Formula	Space group	System	Method	Remark	Substitution energy [eV]
Ni23B6	Fm-3m	Pt substituting for Ni (next to 4 Ni), 1 in 23	GGA-PBE	-	-0.3
Mg2HgS2Se	P3m1, no. 156	Bi_{Se}, 1 in 4	PBEsol+D3	doubtful: it includes the strain energy of another functional's geometry	1.9